In2O3 with an amorphous structure, In atom (neighbours O at 2.07, 2.12, 2.17, 2.19 and 2.20 Å; nearest metal In at 3.19 Å; 3.43 Å from the defect) at an O vacancy (charge +1; the missing O was bonded to 4 In; nearest metals In at 2.0 Å, In at 2.2 Å, In at 2.3 Å, In at 2.7 Å and In at 3.4 Å)
functional: r2SCAN
remark: a learned potential made the glass; it may ionize in a larger cell; this form is never the stable one in HSE06
spin-up minus spin-down s-electron count in the atomic PAW sphere: 0.004 electrons
on-site p spin magnetisation within the PAW radius: 0.000 electrons
l = 2 spin population in the atom's PAW augmentation sphere: 0.000 electrons

gaseous Ru(O2CH)2⁻, doublet, anion of: bis(formato)ruthenium
functional: ωB97X-D3(BJ)
remark: a ground state's spin is unsure
Ru–O interatomic distance (central atom to ligand): 2.160 Å
smallest ∠(O–Ru–O): 61 degrees
θ_max(O–Ru–O): 180 degrees

bond scission of adsorbed MoI3 that gives MoI2* and I* on molybdenum (111)
functional: harmonic transition-state theory on optB88-vdW//rev-vdW-DF2
remark: the same calculation in rev-vdW-DF2 missed its lab check on barriers
log10 of the forward rate constant in s⁻¹ at 200 °C: 8.9
log10 of the forward rate constant in s⁻¹ at 300 °C: 9.5
log10 of the forward rate constant in s⁻¹ at 400 °C: 9.9
log10 kb (s⁻¹ per site, unit coverages) at 300 °C: 9.3

single Cu adatom on monolayer MoS2
functional: PBEsol
remark: the same calculation in r2SCAN+rVV10 missed its lab check on barriers
adatom migration barrier for hopping in the most favorable direction: 0.337 eV

3C-SiC (F-43m), Au on Si's site, neutral, 3 unpaired electrons, 1e20 defects/cm³
functional: r2SCAN + T-matrix and Boltzmann transport
remark: this method missed its lab check; leaves out scattering by the defect's spin or reorientation
κ_lat at 300 K with boundary scattering (L = 20 nm): 30.3 W/m·K
κ_lat at 300 K with boundary scattering (L = 100 nm): 68.1 W/m·K
κ_lat at 300 K with boundary scattering (L = 1000 nm): 108 W/m·K

Cl⁻ formation from gaseous ScCl2I by electron-induced ion-pair dissociation, leaving ScClI⁺
functional: B2GP-PLYP-D3(BJ)//ωB97X-D3(BJ)
remark: not checked against measurements
reaction threshold energy from thermochemistry at 0 K: 8.66 eV

stack of α-In2Se3-type Ga2Se3 (fourfold side up), α-In2Se3-type Ga2Se3 (fourfold side down) and α-In2Se3-type Ga2Se3 (fourfold side up) (bottom to top) in AcBbA BcCaB CbAaC stacking, stacking written from the bottom layer up, anion sites capitalized
functional: rev-vdW-DF2 with spin-orbit coupling
remark: not checked against measurements
VBM energy at 0.33 of the Γ→M path referenced to the vacuum level above: -4.991 eV
share of the VBM partial charge density in layer 1 from the bottom: 1 %
share of the VBM partial charge density in layer 2 from the bottom: 74 %
share of the VBM partial charge density in layer 3 from the bottom: 25 %
conduction band minimum at Γ relative to the top vacuum level: -4.402 eV
CBM weight on layer 1 from the bottom: 32 %

gaseous RhH(NH2)Cl(PF3)
functional: ωB97X-D3(BJ)
remark: a species has a lower, rearranged form
total dipole moment: 4.04 D

the gas-phase reaction La(OMe)3 + NH3 → La(NH2)(OMe)2 + MeOH
functional: PBE0-D3(BJ)
remark: not checked against measurements
reaction enthalpy ΔHr at T = 298 K: 85.0 kJ/mol
reaction entropy ΔSr (298 K, 1 bar): 13 J/(mol K)

Ru(0001) surface with a 1/4 ML p(2×2) oxygen adlayer in hcp hollow sites, O atom (bonded to Ru, and to 3 Ru of the surface; one of 2 alike) of intact adsorbed RuO4, at a coverage of 0.99/nm²
functional: r2SCAN ΔSCF on r2SCAN+rVV10 geometries
remark: its lab check passed, but had no case like this; partly dissociated, with a bond stretched by over 18%; at best metastable, as a reacted form is lower
O 1s binding energy (referenced to the Fermi level, calibrated to one measured line): 530.29 eV

Al_Te defect in a free-standing 2H-MoTe2 monolayer
functional: HSE06
remark: not checked against measurements
formation energy when neutral (from fcc Al and solid Te): 2.24 eV

amorphous In-Ga-Zn oxide (In:Ga:Zn = 2:1:1), O atom (bonded to 2 In and 2 Zn; 3.83 Å from the defect) at interstitial H (charge +1; as a hydroxyl; nearest metals Zn at 2.5 Å, In at 2.5 Å, In at 2.6 Å, Ga at 2.7 Å and In at 3.1 Å)
functional: HSE06 on r2SCAN geometries
remark: such values missed their lab check; a learned potential made the glass
nuclear quadrupole coupling constant C_Q of ¹⁷O: 1.93 MHz

the reaction Cu(CH3C(CH2)CH3)* → Cu* + CH3C(CH2)CH3* on Al-terminated θ-CuAl2(001)
functional: harmonic transition-state theory on r2SCAN+rVV10//rev-vdW-DF2
remark: the same calculation in rev-vdW-DF2 missed its lab check on barriers; the saddle has no imaginary mode on a rigid slab; the saddle is mainly another motion than the bond's breaking
log10 of the forward rate constant in s⁻¹ at 200 °C: 1.6
log10 of the forward rate constant in s⁻¹ at 300 °C: 3.4
log10 of the forward rate constant in s⁻¹ at 400 °C: 4.6

La in place of Hf paired with a vacancy of O at the 180° domain wall on (100) in polar orthorhombic (Pca21) HfO2, with the tetragonal pattern kept and the polar layers in register, charge +1, defect at (0.5, 0, 0.5) and (0.25, -0.25, 0.25) of the non-polar parent's cell, 3-fold O site, one defect per 51 Å² of wall, wall moving with oxygen staying in its cation tetrahedron
functional: LDA on r2SCAN+rVV10 geometries
remark: not checked against measurements; the defect changes its form as the wall passes; a layer can be half reversed, so the wall's places are only nominal; the wall slides freely from some places; the fixed cell favours places midway through a step; depends on the cell's width; uncorrected for its images' field, which can attract the wall
domain-wall step barrier through the defect, easier direction: 0.178 eV
Ea for the wall step through the defect, harder direction: 0.485 eV
ΔE_barrier for the DW to pass the defect, overall, easier direction: 0.698 eV
Ea for domain-wall motion past the defect (overall, hard direction): 1.526 eV

a-InGaZnO4 (low density, 5.53 g/cc), Ga atom (bonded to 4 O; 3.52 Å from the defect) at an O vacancy holding one H (charge -1; as H on metal; the missing O was bonded to 1 In, 1 Ga and 1 Zn; nearest metals Ga at 1.8 Å, Zn at 1.9 Å, In at 2.6 Å, Ga at 2.8 Å and Ga at 3.4 Å)
functional: r2SCAN
remark: such values missed their lab check; a learned potential made the glass; metals trap two of the electrons, and in HSE06 such forms are almost never as stable as charge +1
⁷¹Ga NMR quadrupolar coupling parameter C_Q: -14.0 MHz
quadrupolar asymmetry parameter ηQ: 0.41

low-cristobalite SiO2 (101) facet terminated by single silanols at 4.9/nm², surface O atom (bonded to Si, and to Hf of the adsorbate; 0.3 Å below the adsorbate-free surface's top heavy atom) beside the adsorbed product of the step O-HfCl(OH)2* + H2O → O-Hf(OH)3* + HCl (earlier: HfCl4 binds at O-H and loses Cl as HCl, then H2O replaces the grafted group's Cl with OH, releasing HCl (twice)), at a coverage of 0.61/nm²
functional: r2SCAN on r2SCAN+rVV10 geometries
remark: the product may have lower forms
ground-state q_Bader(O): -1.45 e
Q_Bader of O (final state, incl. core-hole charge): -0.82 e

C2H2 adsorbed on Rh(111) already carrying 15.9 Si adatoms per square nanometre, cell cross-section 1.01 nm^2
functional: rev-vdW-DF2
shortest C–Si bond length between adsorbate and surface: 1.82 Å
longest C-H bond length in the adsorbate: 1.10 Å
C–C bond distance in the adsorbate: 1.41 Å

gas-phase dissociation HfCpBr2⁻ → HfCpBr⁻ + Br
functional: ωB97M-V//ωB97X-D3(BJ)
remark: not checked against measurements; a ground state's spin is unsure
dissociation energy at 0 K: 4.61 eV

a-Si3N4 slab terminated by NH2 (4.3 nm⁻²) and NH (4.3 nm⁻²), HfCl4 adsorbed on a full inhibitor layer of acetylacetone (enol) (bound by Hacac + NH2* → C5H7O2* + NH3; 3.4 per nm²), simulation cell cross-section 1.16 nm²
functional: transition-state theory on ωB97M-V//r2SCAN+rVV10
remark: not checked against measurements; one patch of a glass that a learned potential made; the slab has a lower form; with estimated vibrations
Arrhenius desorption activation energy of the intact molecule at 250 °C: 1.43 eV
150 °C rate constant for desorption as the intact molecule, as log10(k/s⁻¹): 1.8
250 °C rate constant for desorption as the intact molecule, as log10(k/s⁻¹): 5.0
350 °C rate constant for desorption as the intact molecule, as log10(k/s⁻¹): 7.2

a single Ir adatom at an A step (with a square microfacet) of Cu(111)
functional: RPBE
remark: the adatom is metastable, as it's lower once it enters or rearranges the surface
energy at the lower step edge relative to the terrace: -1.090 eV

polar orthorhombic (Pca21) ZrO2 with Ce on 3.12% of the cation sites, stress-free, one quasi-random Zr31CeO64 cell
functional: HSE06
remark: not checked against measurements
B_VRH: 208 GPa
isotropic aggregate shear modulus, (GV + GR)/2: 107 GPa

ZrHfO4 (Pc), H in an interstitial position, polar orthorhombic phase, Hf and Zr in alternate (001) planes, charge +1, C1 symmetry, atom: the defect's H, with 1 O, 1 Zr and 1 Hf as neighbours
functional: r2SCAN
on-site force constant along the stiffest axis (all other atoms fixed): 44.5 eV/Å²
on-site force constant along the intermediate principal axis (all other atoms fixed): 3.28 eV/Å²
on-site IFC (softest axis, other atoms fixed): 2.31 eV/Å²
H − D isotopic difference in harmonic zero-point vibrational energy (ZPVE): 92 meV

Cu2O(100) with 5.6 bridging OH per nm² (a model of copper's native oxide), reaction HfCp2Cl2 → Hf(C5H5)2Cl* + Cl* (HfCp2Cl2 = dichlorobis(cyclopentadienyl)hafnium), 1.43 nm² cell, gas at 10 Pa
functional: transition-state theory on rev-vdW-DF2//r2SCAN+rVV10
remark: this method missed its lab check on sticking probabilities; the product can fall back, so it assumes a further step that takes 1 s; with estimated vibrations
base-10 logarithm of the per-site net rate in s⁻¹ at 150 °C, assuming no competing reactions: -3.5
base-10 logarithm of the per-site net rate in s⁻¹ at 250 °C, assuming no competing reactions: -5.7
base-10 logarithm of the per-site net rate in s⁻¹ at 350 °C, assuming no competing reactions: -7.2
base-10 logarithm of the per-site net rate in s⁻¹ at 450 °C, assuming no competing reactions: -8.2

gaseous SiCl3(OH), name: trichloro(hydroxy)silane
functional: ωB97X-D3(BJ)
vibrational zero-point energy: 0.542 eV
harmonic frequency of the softest vibrational mode: 126 cm^-1
highest harmonic vibrational frequency: 3916 cm^-1

gaseous Mo(CO)2(NH3), name: amminedicarbonylmolybdenum
functional: ωB97M-V//ωB97X-D3(BJ)
remark: a ground state's spin is unsure
lowest-energy spin multiplicity: 1

a shorted capacitor of polar (Pca21) Hf0.5Zr0.5O2 (001) between Ti-ended TiC(111) electrodes, 8 cation planes thick, ordered alloy, rock-salt TiC strained to fit the film, abrupt single-domain model, polarization counted from cubic fluorite
functional: TASK on r2SCAN+rVV10 geometries
remark: the same calculation in r2SCAN+rVV10 missed its lab check; includes any change in the interface's bonding
change in electron Schottky barrier height on polarization reversal (P away from minus toward the electrode): 0.39 eV

SiH4 on Ni/Si-terminated NiSi(111) with preadsorbed Cp (1.9 nm⁻²), cell cross-section 1.54 nm^2
functional: RPBE//rev-vdW-DF2
remark: the same calculation in rev-vdW-DF2 missed its lab check on clean surfaces; the clean surface's cell may differ in width
ΔE_ads relative to the clean surface (positive = weaker adsorption): -0.08 eV

Cd2Ca (Imma), r²SCAN geometry, a < b < c setting
functional: HSE06
ballistic conductance per unit area across the (001) plane: 0.513 ×10¹⁵ S/m²
ballistic conductance per unit area across the (100) plane: 0.489 ×10¹⁵ S/m²
ballistic conductance per unit area across the (010) plane: 0.534 ×10¹⁵ S/m²
ballistic conductance per unit area across the (110) plane: 0.511 ×10¹⁵ S/m²
ballistic conductance per unit area across the (101) plane: 0.511 ×10¹⁵ S/m²
ballistic conductance per unit area across the (011) plane: 0.534 ×10¹⁵ S/m²

clean (110) surface of tungsten, reaction AlMe3 → C3H8Al* + H* (by C-H scission; AlMe3 = trimethylaluminium) at a full inhibitor layer of acetic acid (bound by AcOH → C2H3O2* + ½ H2; 7.4 per nm²), less one molecule per cell,, simulation cell cross-section 1.48 nm²
functional: r2SCAN+rVV10
remark: the inhibitors move aside, over an unknown barrier
net Bader charge of the reacting W atom at the TS: 0.41 e
net Bader charge of the reacting C atom at the TS: -1.01 e
net Bader charge of the reacting H atom at the TS: -0.23 e

gas-phase dissociation cod → C8H11 (SMILES [CH]1/C=C\CC/C=C\C1) + H, parent molecule: 1,5-cyclooctadiene
functional: ωB97M-V//ωB97X-D3(BJ)
remark: not checked against measurements
dissociation energy at 0 K: 3.61 eV

PH3(ads) on bare monoclinic-phase ZrO2(-111), coverage 0.75 × 10¹⁴ cm⁻², molecular state
functional: ωB97M-V//r2SCAN+rVV10
remark: not checked against measurements
adsorption energy, defined as E(adsorbate/surface) − E(surface) − E(free adsorbate): -0.71 eV

amorphous phase of In-Ga-Zn-O with 5:1:3 cation stoichiometry, In atom (bonded to 6 O at 2.16 to 2.37 Å), defect-free, melt-quenched sample 1
functional: r2SCAN
remark: such values missed their lab check, which had only other elements; a learned potential made the glass
indium-115 quadrupolar coupling C_Q: -149 MHz
quadrupolar asymmetry parameter ηQ: 0.69